Calculations on TiSiN2O (P21) (+4.5% biaxial strain in the (001) plane) with r2SCAN yield a computed band gap of 2.61 eV.

Calculations on tetragonal Hf<sub>5</sub>Zr<sub>2</sub>C<sub>7</sub> (I4/mmm, #139) with PET-OMAD-S (machine-learned potential) (remark: without LO-TO splitting) yield a highest zone-center phonon of 614 cm-1.

Calculations on Li2PbTiO4 (I-4m2) with PBE yield a volume of 12.7 Å³/atom.

With PBE, we obtain for cubic hafnium oxide (Fm-3m, #225) a lowest optical phonon at the zone centre (negative if imaginary) of 230.9 cm⁻¹.

With MACE-MPA-0 (machine-learned potential), we obtain for monoclinic In<sub>4</sub>Ga<sub>3</sub>AlN<sub>8</sub> (Pm, #6) a formation energy of -0.31 eV/atom.

Calculations on orthorhombic Ba<sub>5</sub>Ti<sub>4</sub>CrO<sub>15</sub> (Cmmm, #65) with PBE+U yield a largest spin moment on one atom of 2.580 μB.

With LDA, we obtain for trigonal SrZn<sub>2</sub>As<sub>2</sub> (P-3m1, #164) a volume of 21.0 Å³/atom.

Calculations on tetragonal Mg<sub>6</sub>MnCoO<sub>8</sub> (P4/mmm, #123) with PBE+U yield a formation energy of -2.70 eV/atom.